Computed values

ScZr2O2 in P-3m1
functional: r2SCAN meta-GGA
mean atomic volume: 14.0 Å^3/atom

Mn7Co16OsSi8 in Fm-3m
functional: r2SCAN meta-GGA
mass density: 8.18 g/cm³
energy above the convex hull of competing phases: 23 meV atom⁻¹
E_coh: 4.91 eV atom⁻¹
density of states at the Fermi level: 0.26 per eV per atom

trigonal La12BiMg3Al5Se27 in P3, #143
functional: r2SCAN meta-GGA
shear modulus: 25 GPa
Young's modulus of elasticity: 64 GPa

tetragonal Ti4TaGe3 (101) in I4/mcm, #140
functional: r2SCAN meta-GGA
surface energy per unit area: 1.89 J/m²